{"formula": "Bi2 Cs3 Te6 U1", "sg": "C2/m", "xc": "r²SCAN+rVV10", "energy above the convex hull [meV per atom]": 0.0, "atomization energy per atom [eV/atom]": 3.28, "density [g/cc]": 6.16, "ΔEf with SOC [eV/atom]": -0.859}